HISS predicts that an O vacancy near the interface of amorphous Al2O3 on one-layer MoS2 (2.1 Å deep in the a-Al2O3 layer measured from interface 1, bonded to 3 Al) (remark: one site in one model; a metastable level in HSE06; not converged with the cell's size; the same calculation in HSE06 missed its lab check) has a defect level (+1/0) above the valence band edge of monolayer MoS2 of 1.91 eV.
TASK predicts that V_O + N near the interface of amorphous HfO2 on single-layer MoS2 (distance from interface 1 into the amorphous HfO2: 1.1 Å) (remark: one site in one model; a metastable level in HSE06; the same calculation in HSE06 missed its lab check) has a defect level (+2/+1) above the valence band edge of monolayer MoS2 of 0.26 eV.